Computed values

When LaSmCr2O8 [I-4m2] is calculated with r2SCAN+U, the total magnetization excluding 4f moments is 0.00 μB per formula unit.
We ran r²SCAN on tetragonal TmFe4Ge2 (thulium iron germanide) [#136] and found that its total magnetization excluding 4f moments is 9.82 μB per formula unit, its magnetization μ₀M without 4f moments is 1.10 T and its spin polarization P at E$_{F}$ (%, excl. 4f moments) is -33.
We ran r²SCAN on Co$_{4}$HoB$_{4}$ [P4$_{2}$/nmc] and found that its total magnetization excluding 4f moments is 0.00 μB per formula unit.
We ran r²SCAN on PuHoK$_{2}$O$_{6}$ [Fm-3m] and found that its total magnetization excluding 4f moments is 0.00 μB per formula unit.
When VNdO$_{3}$ [P-1] is calculated with r2SCAN+U, the total magnetization excluding 4f moments is 0.00 μB per formula unit.
We ran r2SCAN+U on CrSmTeO$_{6}$ [P-31c] and found that its total magnetization excluding 4f moments is 0.00 μB per formula unit.
When NpTb$_{3}$Rb$_{3}$S$_{8}$ [R-3m] is calculated with r2SCAN+rVV10, the total magnetization excluding 4f moments is 0.00 μB per formula unit.
When NdHg [Pm-3m] is calculated with r²SCAN, the total magnetization excluding 4f moments is 0.47 μB per formula unit, the magnetization μ₀M without 4f moments is 0.099 T and the spin polarization P at E$_{F}$ (%, excl. 4f moments) is 48.
We ran r2SCAN+U on BaHo$_{2}$NiO$_{5}$ (barium holmium nickel oxide) [Immm] and found that its total magnetization excluding 4f moments is 0.00 μB per formula unit.
When Ho6FeBi2 [P-62m] is calculated with r2SCAN+rVV10, the total magnetization excluding 4f moments is 0.47 μB per formula unit, the magnetization μ₀M without 4f moments is 0.023 T and the spin polarization P at E$_{F}$ (%, excl. 4f moments) is 44.
When Mn$_{3}$Sm$_{2}$Sb$_{4}$S$_{12}$ [P-1] is calculated with r²SCAN, the total magnetization excluding 4f moments is 0.00 μB per formula unit.
We ran r²SCAN on 6H-Ir$_{2}$SmBa$_{3}$O$_{9}$ and found that its total magnetization excluding 4f moments is 0.96 μB per formula unit, its magnetization μ₀M without 4f moments is 0.050 T and its spin polarization P at E$_{F}$ (%, excl. 4f moments) is -59.
We ran r²SCAN on GaTb [Cmcm] and found that its total magnetization excluding 4f moments is 0.25 μB per formula unit, its magnetization μ₀M without 4f moments is 0.062 T and its spin polarization P at E$_{F}$ (%, excl. 4f moments) is 36.
When NpRhPr$_{2}$O$_{8}$ [P-1] is calculated with r²SCAN, the total magnetization excluding 4f moments is 0.00 μB per formula unit.
When TcNd$_{6}$O$_{12}$ [R-3] is calculated with r²SCAN, the total magnetization excluding 4f moments is 1 μB per formula unit and the magnetization μ₀M without 4f moments is 0.040 T.
When NdTbBr5 [P21/m] is calculated with r2SCAN+rVV10, the total magnetization excluding 4f moments is 0.00 μB per formula unit.